First-principles data

PdCoSi4 (R-3m), at 10 GPa by r²SCAN => lattice constant a 3.798 Å, c-axis lattice parameter 19.18 Å, crystallographic density Dx 5.777 g cm⁻³, ⟨dNN⟩ 2.277 Å
rhombohedral Zn2MgO3 (R3), external pressure of 10 GPa by GGA-PBEsol => volume change -6.188 %
LaPd2Ge2 (I4/mmm) by GGA-PBE => DOS near EF (about ±0.2 eV) 0.547 states/eV per atom
orthorhombic Ni3LaBa2O7 (Pmmm) by PET-OMat-S (machine-learned potential) (remark: without LO-TO splitting) => highest optical phonon frequency at Γ 583 cm⁻¹
tetragonal Pt2SrAs2 (P4/nmm) by WC (remark: doubtful: it includes the strain energy of another functional's geometry) => formation energy -0.76 eV/atom
hexagonal MoPr2N2O2 (P-6m2), external pressure of 2.5 GPa by GGA-PBE (remark: doubtful) => DOS spin polarization near EF 81.37 %
orthorhombic Pb8CdAu (C222) by GGA-PBE => DOS at the Fermi level 0.448 states/eV per atom
monoclinic AlIn2Sc2N5 (Cm) by GGA-PBEsol (remark: doubtful) => harmonic mean of the directional hole effective masses 0.712 m0